First-principles data

r²SCAN+rVV10 gives PtGeS2Se [C2/m] a computed largest eigenvalue gap in the neighborhood of the Fermi level of 1.137 eV and a computed energy gap between occupied and unoccupied states of 1.137 eV. HSE06 predicts that O substituting for S in stannite Cu2HgGeS4 [I-42m] (1 in 16) has a computed largest eigenvalue gap in the neighborhood of the Fermi level of 0.909 eV and a computed energy gap between occupied and unoccupied states of 0.909 eV. In the lab, undoped Cu2HgGeS4 (high-temperature orthorhombic, Pmn21) shows a band gap of 1.6 eV. HSE06 gives glaserite-type Cs3NaMo2O8 a computed largest eigenvalue gap in the neighborhood of the Fermi level of 6.029 eV and a computed energy gap between occupied and unoccupied states of 6.029 eV. r²SCAN-L predicts that a neutral interstitial oxygen atom (O_i) in CdZn3S3Se [Cm] (32-atom cell) (remark: doubtful: the result may owe much to the strain of another method's geometry) has a computed largest eigenvalue gap in the neighborhood of the Fermi level of 1.639 eV and a computed energy gap between occupied and unoccupied states of 1.639 eV. PBEsol+D3(BJ) predicts that In4Se3S [Pm] has a computed largest eigenvalue gap in the neighborhood of the Fermi level of 0.395 eV and a computed energy gap between occupied and unoccupied states of 0.395 eV. HSE06 gives Pt substituting for Ni (site 1 of 2) in Cs4CdNi3F12 [R-3m] (1 in 6) a computed largest eigenvalue gap in the neighborhood of the Fermi level of 3.754 eV, a computed energy gap between occupied and unoccupied states of 3.754 eV, a net spin magnetisation per cell of 12 Bohr magnetons and a largest single-site spin moment (m_max) of 1.786 Bohr magnetons. HSE06 predicts that a neutral calcium-on-antimony antisite (Ca_Sb) in Ca2BiSbO6 [R3] (40-atom cell) has a computed largest eigenvalue gap in the neighborhood of the Fermi level of 1.603 eV, a computed energy gap between occupied and unoccupied states of 1.125 eV, a net spin magnetisation per cell of 3 Bohr magnetons and a largest single-site spin moment (m_max) of 0.337 Bohr magnetons. PBEsol predicts that a neutral Ag vacancy in Ag2CdGeS4 [I-42m] (32-atom cell) has a computed largest eigenvalue gap in the neighborhood of the Fermi level of 0.672 eV and a computed energy gap between occupied and unoccupied states of 0.000 eV. Experimentally, undoped Ag2CdGeS4 (orthorhombic, Pna2_1, Pna21) has a band gap of 2.32 eV. r²SCAN+D3(BJ)-ATM gives Cd7S2Te5 [R3m] a computed largest eigenvalue gap in the neighborhood of the Fermi level of 0.581 eV and a computed energy gap between occupied and unoccupied states of 0.581 eV. GW (G₀W₀@r²SCAN) predicts that a substitutional ruthenium impurity at the silicon site (Ru_Si) in sinoite (Si2N2O) (25% Ru) has a computed largest eigenvalue gap in the neighborhood of the Fermi level of 2.126 eV and a computed energy gap between occupied and unoccupied states of 2.126 eV. HSE06 gives a substitutional aluminum impurity at the zinc site (Al_Zn) (site 1 of 2) in MgCd3Zn2O6 [Cm] (1 in 4) a computed largest eigenvalue gap in the neighborhood of the Fermi level of 1.521 eV and a computed energy gap between occupied and unoccupied states of 0.000 eV. r²SCAN0+SOC gives Mg2AgInTe4 [I-42m] a computed largest eigenvalue gap in the neighborhood of the Fermi level of 2.656 eV and a computed energy gap between occupied and unoccupied states of 2.656 eV.